Simulation summary

substitutional Si on Ru sites at the RuAl(110)/TaN(0001) interface (WC-type TaN, Ta-terminated) (one solute atom per 1.51 nm², matched at 6:10 surface cells, rotated by 24.7°, TaN strained by 1.6% and -0.5%) was studied in DFT (r2SCAN) (remark: not checked against measurements; an idealized interface, with no sites tried inside the TaN; a lower, rearranged form isn't counted; the host has moments that may be an artifact; the conductor would break within itself first), where its energy of segregation to the TaN free surface created by fracture, from a substitutional site in bulk RuAl (negative if exothermic) equals -0.71 eV.
Cl substituting for Al at the coincidence interface of RuAl(110) with Ti-terminated TiN(111) (one solute atom per 1.64 nm², matched at 13:21 surface cells, rotated by 11.3°, TiN strained by 1.7% and -1.2%) was studied in DFT (r2SCAN) (remark: not checked against measurements; an idealized interface, with no sites tried inside the TiN; a lower, rearranged form isn't counted; the conductor would break within itself first), where its surface segregation energy of a substitutional solute from bulk RuAl onto the RuAl fracture surface (< 0 when bound) equals -3.78 eV.
Within DFT (r2SCAN), Ru substituting for Al at the metastable form of the coincidence interface of RuAl(110) with O-terminated α-quartz SiO2(0001) (one antisite atom per 1.26 nm², matched at 10:6 surface cells, rotated by 0°, SiO2 strained by 1.1% and -1%) (remark: not checked against measurements; an idealized interface, with no sites tried inside the SiO2; the partner has distorted; the clean interface may be only metastable; the host has moments that may be an artifact; the interface was relaxed in a higher electronic state; the conductor would break within itself first; the fracture surfaces are metastable; the bare oxygen-rich face may have a lower form) is found to have a free-surface segregation energy of an antisite atom from a substitutional site in bulk RuAl to the RuAl fracture surface (negative if bound) of -0.13 eV.